With r2SCAN meta-GGA, we obtain for an O atom (bonded to 2 In and 1 Zn; 2.93 Å from the defect) at interstitial H (charge +1; as a hydroxyl; nearest metals In at 2.5 Å, In at 2.5 Å, Zn at 2.6 Å, In at 2.7 Å and In at 2.7 Å) in reduced-density amorphous InGaZnO4 (ρ = 4.75 g cm⁻³) (remark: not checked against measurements; a learned potential made the glass; without the cell's charged background, about 0.2 eV higher per unit of positive charge; with the core hole its sign may differ) an initial-state ΔBE(O 1s) vs. the O mean in the defect-free film of 0.27 eV and an initial-state contribution to the O 1s binding energy shift, referenced to the same atom with no defect present of 0.46 eV.